Relaxed structures from a DFT study of these cases, among others:
- a bilayer of HfSSe (Se-Hf-S from the bottom) on SnS2 in AbC AcB stacking; sites lettered from the bottom, anions in capitals, strained to a common lattice
- a bilayer of HfSSe (Se-Hf-S from the bottom) on SnS2 in AbC BaC stacking; sites lettered from the bottom, anions in capitals, strained to a common lattice
- a bilayer of HfSSe (Se-Hf-S from the bottom) on SnS2 midway between AbC AcB and AbC BaC stacking; sites lettered from the bottom, anions in capitals, strained to a common lattice
- a bilayer of HfSSe (Se-Hf-S from the bottom) on SnS2 in AbC CbA stacking; sites lettered from the bottom, anions in capitals, strained to a common lattice
- a bilayer of HfSSe (Se-Hf-S from the bottom) on SnS2 sliding from AbC AcB to AbC BaC stacking; sites lettered from the bottom, anions in capitals, strained to a common lattice
- a bilayer of HfSSe (Se-Hf-S from the bottom) on SnS2 with its upper layer shifted 1/6 of the cell's long diagonal from AbC CbA stacking; sites lettered from the bottom, anions in capitals, strained to a common lattice
- a bilayer of HfSSe (Se-Hf-S from the bottom) on SnS2 with its upper layer shifted 5/12 of the cell's long diagonal from AbC CbA stacking; sites lettered from the bottom, anions in capitals, strained to a common lattice
- a bilayer of HfSSe (Se-Hf-S from the bottom) on SnS2 with its upper layer shifted 7/12 of the cell's long diagonal from AbC CbA stacking; sites lettered from the bottom, anions in capitals, strained to a common lattice

They can include metastable forms, forms that only their symmetry keeps from distorting, and reference structures, such as a clean host or a free molecule. Many lattices were held, and may come from another functional.

A free-standing sheet (1 Hf, 1 S and 1 Se atoms), relaxed in r2SCAN+rVV10:
3
Lattice="3.1791 -1.8354 0 3.1791 1.8354 0 0 0 17" pbc="T T F"
S 0 0 6.996
Hf 2.119 0 8.39
Se 4.239 0 10.004

A free-standing sheet (1 Hf, 3 S, 1 Se and 1 Sn atoms), relaxed in r2SCAN+rVV10:
6
Lattice="3.1791 -1.8354 0 3.1791 1.8354 0 0 0 24" pbc="T T F"
S 0 0 7.162
Sn 2.119 0 8.625
S 4.239 0 10.088
Se 4.239 0 13.829
Hf 2.119 0 15.443
S 0 0 16.837

A free-standing sheet (1 Hf, 3 S, 1 Se and 1 Sn atoms), relaxed in r2SCAN+rVV10 with the layers' lateral shift held:
6
Lattice="3.1791 -1.8354 0 3.1791 1.8354 0 0 0 24" pbc="T T F"
S 0.005 0 7.289
Sn 2.122 0 8.752
S 4.231 0 10.215
Se 5.302 0 13.702
Hf 3.176 0 15.316
S 1.059 0 16.71

A free-standing sheet (1 Hf, 3 S, 1 Se and 1 Sn atoms), relaxed in r2SCAN+rVV10:
6
Lattice="3.1791 -1.8354 0 3.1791 1.8354 0 0 0 24" pbc="T T F"
S 0 0 7.45
Sn 2.119 0 8.912
S 4.239 0 10.375
Se 0 0 13.542
Hf 4.239 0 15.156
S 2.119 0 16.55

A free-standing sheet (1 Hf, 3 S, 1 Se and 1 Sn atoms), relaxed in r2SCAN+rVV10 with the layers' lateral shift held:
6
Lattice="3.1791 -1.8354 0 3.1791 1.8354 0 0 0 24" pbc="T T F"
S 6.355 0 7.429
Sn 2.118 0 8.891
S 4.244 0 10.354
Se 0.529 0 13.563
Hf 4.769 0 15.177
S 2.65 0 16.571

A free-standing sheet (1 Hf, 3 S, 1 Se and 1 Sn atoms), relaxed in r2SCAN+rVV10 with the layers' lateral shift held:
6
Lattice="3.1791 -1.8354 0 3.1791 1.8354 0 0 0 24" pbc="T T F"
S 6.356 0 7.414
Sn 2.119 0 8.876
S 4.242 0 10.339
Se 1.06 0 13.578
Hf 5.298 0 15.191
S 3.179 0 16.586

A free-standing sheet (1 Hf, 3 S, 1 Se and 1 Sn atoms), relaxed in r2SCAN+rVV10 with the layers' lateral shift held:
6
Lattice="3.1791 -1.8354 0 3.1791 1.8354 0 0 0 24" pbc="T T F"
S 0.001 0 7.446
Sn 2.12 0 8.908
S 4.238 0 10.371
Se 1.591 0 13.546
Hf 5.827 0 15.16
S 3.708 0 16.554

A free-standing sheet (1 Hf, 3 S, 1 Se and 1 Sn atoms), relaxed in r2SCAN+rVV10:
6
Lattice="3.1791 -1.8354 0 3.1791 1.8354 0 0 0 24" pbc="T T F"
S 0 0 7.482
Sn 2.119 0 8.943
S 4.239 0 10.406
Se 2.119 0 13.511
Hf 0 0 15.124
S 4.239 0 16.519

A free-standing sheet (1 Hf, 3 S, 1 Se and 1 Sn atoms), relaxed in r2SCAN+rVV10 with the layers' lateral shift held:
6
Lattice="3.1791 -1.8354 0 3.1791 1.8354 0 0 0 24" pbc="T T F"
S 6.354 0 7.293
Sn 2.117 0 8.755
S 4.246 0 10.219
Se 3.176 0 13.699
Hf 1.063 0 15.312
S 5.299 0 16.707

A free-standing sheet (1 Hf, 3 S, 1 Se and 1 Sn atoms), relaxed in rev-vdW-DF2:
6
Lattice="3.183 -1.8377 0 3.183 1.8377 0 0 0 24" pbc="T T F"
S 0 0 7.171
Sn 2.122 0 8.659
S 4.244 0 10.149
Se 4.244 0 13.795
Hf 2.122 0 15.427
S 0 0 16.827

A free-standing sheet (1 Hf, 3 S, 1 Se and 1 Sn atoms), relaxed in rev-vdW-DF2 with the layers' lateral shift held:
6
Lattice="3.183 -1.8377 0 3.183 1.8377 0 0 0 24" pbc="T T F"
S 0.007 0 7.301
Sn 2.126 0 8.788
S 4.233 0 10.279
Se 5.309 0 13.665
Hf 3.179 0 15.297
S 1.061 0 16.697

A free-standing sheet (1 Hf, 3 S, 1 Se and 1 Sn atoms), relaxed in rev-vdW-DF2:
6
Lattice="3.183 -1.8377 0 3.183 1.8377 0 0 0 24" pbc="T T F"
S 0 0 7.464
Sn 2.122 0 8.951
S 4.244 0 10.441
Se 0 0 13.501
Hf 4.244 0 15.135
S 2.122 0 16.534

A free-standing sheet (1 Hf, 3 S, 1 Se and 1 Sn atoms), relaxed in rev-vdW-DF2 with the layers' lateral shift held:
6
Lattice="3.183 -1.8377 0 3.183 1.8377 0 0 0 24" pbc="T T F"
S 6.362 0 7.441
Sn 2.12 0 8.928
S 4.25 0 10.417
Se 0.529 0 13.525
Hf 4.776 0 15.159
S 2.653 0 16.558

A free-standing sheet (1 Hf, 3 S, 1 Se and 1 Sn atoms), relaxed in rev-vdW-DF2 with the layers' lateral shift held:
6
Lattice="3.183 -1.8377 0 3.183 1.8377 0 0 0 24" pbc="T T F"
S 6.363 0 7.424
Sn 2.121 0 8.91
S 4.248 0 10.4
Se 1.061 0 13.542
Hf 5.305 0 15.176
S 3.183 0 16.575

A free-standing sheet (1 Hf, 3 S, 1 Se and 1 Sn atoms), relaxed in rev-vdW-DF2 with the layers' lateral shift held:
6
Lattice="3.183 -1.8377 0 3.183 1.8377 0 0 0 24" pbc="T T F"
S 0 0 7.46
Sn 2.123 0 8.946
S 4.243 0 10.436
Se 1.593 0 13.507
Hf 5.834 0 15.139
S 3.713 0 16.54

A free-standing sheet (1 Hf, 3 S, 1 Se and 1 Sn atoms), relaxed in rev-vdW-DF2:
6
Lattice="3.183 -1.8377 0 3.183 1.8377 0 0 0 24" pbc="T T F"
S 0 0 7.493
Sn 2.122 0 8.978
S 4.244 0 10.468
Se 2.122 0 13.474
Hf 0 0 15.107
S 4.244 0 16.508

A free-standing sheet (1 Hf, 3 S, 1 Se and 1 Sn atoms), relaxed in rev-vdW-DF2 with the layers' lateral shift held:
6
Lattice="3.183 -1.8377 0 3.183 1.8377 0 0 0 24" pbc="T T F"
S 6.361 0 7.304
Sn 2.119 0 8.791
S 4.252 0 10.281
Se 3.179 0 13.662
Hf 1.065 0 15.295
S 5.305 0 16.694

A free-standing sheet (1 Hf, 3 S, 1 Se and 1 Sn atoms), relaxed in optB86b-vdW:
6
Lattice="3.1778 -1.8347 0 3.1778 1.8347 0 0 0 24" pbc="T T F"
S 0 0 7.169
Sn 2.119 0 8.657
S 4.237 0 10.147
Se 4.237 0 13.793
Hf 2.119 0 15.427
S 0 0 16.83

A free-standing sheet (1 Hf, 3 S, 1 Se and 1 Sn atoms), relaxed in optB86b-vdW with the layers' lateral shift held:
6
Lattice="3.1778 -1.8347 0 3.1778 1.8347 0 0 0 24" pbc="T T F"
S 0.007 0 7.296
Sn 2.122 0 8.784
S 4.227 0 10.274
Se 5.301 0 13.666
Hf 3.174 0 15.3
S 1.059 0 16.703

A free-standing sheet (1 Hf, 3 S, 1 Se and 1 Sn atoms), relaxed in optB86b-vdW:
6
Lattice="3.1778 -1.8347 0 3.1778 1.8347 0 0 0 24" pbc="T T F"
S 0 0 7.457
Sn 2.119 0 8.945
S 4.237 0 10.435
Se 0 0 13.503
Hf 4.237 0 15.14
S 2.119 0 16.542

A free-standing sheet (1 Hf, 3 S, 1 Se and 1 Sn atoms), relaxed in optB86b-vdW with the layers' lateral shift held:
6
Lattice="3.1778 -1.8347 0 3.1778 1.8347 0 0 0 24" pbc="T T F"
S 6.351 0 7.433
Sn 2.117 0 8.921
S 4.243 0 10.411
Se 0.528 0 13.528
Hf 4.768 0 15.164
S 2.649 0 16.566

A free-standing sheet (1 Hf, 3 S, 1 Se and 1 Sn atoms), relaxed in optB86b-vdW with the layers' lateral shift held:
6
Lattice="3.1778 -1.8347 0 3.1778 1.8347 0 0 0 24" pbc="T T F"
S 6.353 0 7.418
Sn 2.118 0 8.905
S 4.241 0 10.396
Se 1.059 0 13.543
Hf 5.296 0 15.179
S 3.178 0 16.581

A free-standing sheet (1 Hf, 3 S, 1 Se and 1 Sn atoms), relaxed in optB86b-vdW with the layers' lateral shift held:
6
Lattice="3.1778 -1.8347 0 3.1778 1.8347 0 0 0 24" pbc="T T F"
S 0 0 7.452
Sn 2.119 0 8.939
S 4.236 0 10.429
Se 1.59 0 13.51
Hf 5.825 0 15.144
S 3.707 0 16.548

A free-standing sheet (1 Hf, 3 S, 1 Se and 1 Sn atoms), relaxed in optB86b-vdW:
6
Lattice="3.1778 -1.8347 0 3.1778 1.8347 0 0 0 24" pbc="T T F"
S 0 0 7.486
Sn 2.119 0 8.972
S 4.237 0 10.463
Se 2.119 0 13.476
Hf 0 0 15.111
S 4.237 0 16.514

A free-standing sheet (1 Hf, 3 S, 1 Se and 1 Sn atoms), relaxed in optB86b-vdW with the layers' lateral shift held:
6
Lattice="3.1778 -1.8347 0 3.1778 1.8347 0 0 0 24" pbc="T T F"
S 6.351 0 7.298
Sn 2.116 0 8.786
S 4.245 0 10.276
Se 3.174 0 13.664
Hf 1.063 0 15.298
S 5.297 0 16.701

A free-standing sheet (1 Hf, 3 S, 1 Se and 1 Sn atoms), relaxed in LDA:
6
Lattice="3.134 -1.8094 0 3.134 1.8094 0 0 0 24" pbc="T T F"
S 0 0 7.244
Sn 2.089 0 8.716
S 4.179 0 10.19
Se 4.179 0 13.748
Hf 2.089 0 15.366
S 0 0 16.754

A free-standing sheet (1 Hf, 3 S, 1 Se and 1 Sn atoms), relaxed in LDA with the layers' lateral shift held:
6
Lattice="3.134 -1.8094 0 3.134 1.8094 0 0 0 24" pbc="T T F"
S 0.006 0 7.379
Sn 2.092 0 8.85
S 4.17 0 10.326
Se 5.226 0 13.613
Hf 3.131 0 15.231
S 1.045 0 16.619

A free-standing sheet (1 Hf, 3 S, 1 Se and 1 Sn atoms), relaxed in LDA:
6
Lattice="3.134 -1.8094 0 3.134 1.8094 0 0 0 24" pbc="T T F"
S 0 0 7.556
Sn 2.089 0 9.027
S 4.179 0 10.503
Se 0 0 13.434
Hf 4.179 0 15.056
S 2.089 0 16.443

A free-standing sheet (1 Hf, 3 S, 1 Se and 1 Sn atoms), relaxed in LDA with the layers' lateral shift held:
6
Lattice="3.134 -1.8094 0 3.134 1.8094 0 0 0 24" pbc="T T F"
S 6.264 0 7.533
Sn 2.088 0 9.004
S 4.185 0 10.48
Se 0.521 0 13.457
Hf 4.702 0 15.078
S 2.612 0 16.465

A free-standing sheet (1 Hf, 3 S, 1 Se and 1 Sn atoms), relaxed in LDA with the layers' lateral shift held:
6
Lattice="3.134 -1.8094 0 3.134 1.8094 0 0 0 24" pbc="T T F"
S 6.265 0 7.522
Sn 2.088 0 8.993
S 4.183 0 10.469
Se 1.044 0 13.469
Hf 5.224 0 15.089
S 3.134 0 16.477

A free-standing sheet (1 Hf, 3 S, 1 Se and 1 Sn atoms), relaxed in LDA with the layers' lateral shift held:
6
Lattice="3.134 -1.8094 0 3.134 1.8094 0 0 0 24" pbc="T T F"
S 0 0 7.56
Sn 2.09 0 9.03
S 4.178 0 10.506
Se 1.568 0 13.431
Hf 5.745 0 15.051
S 3.656 0 16.44

A free-standing sheet (1 Hf, 3 S, 1 Se and 1 Sn atoms), relaxed in LDA:
6
Lattice="3.134 -1.8094 0 3.134 1.8094 0 0 0 24" pbc="T T F"
S 0 0 7.603
Sn 2.089 0 9.072
S 4.179 0 10.548
Se 2.089 0 13.389
Hf 0 0 15.009
S 4.179 0 16.398

A free-standing sheet (1 Hf, 3 S, 1 Se and 1 Sn atoms), relaxed in LDA with the layers' lateral shift held:
6
Lattice="3.134 -1.8094 0 3.134 1.8094 0 0 0 24" pbc="T T F"
S 6.264 0 7.383
Sn 2.087 0 8.854
S 4.185 0 10.33
Se 3.131 0 13.609
Hf 1.048 0 15.227
S 5.223 0 16.615

A free-standing sheet (1 Hf, 3 S, 1 Se and 1 Sn atoms), relaxed in r2SCAN+rVV10 with the layers' lateral shift held:
6
Lattice="3.1791 -1.8354 0 3.1791 1.8354 0 0 0 24" pbc="T T F"
S 3.178 1.83 7.362
Sn 2.119 -0.003 8.825
S 4.241 0.008 10.288
Se 1.06 0.455 13.63
Hf 5.298 0.461 15.243
S 3.179 0.46 16.637
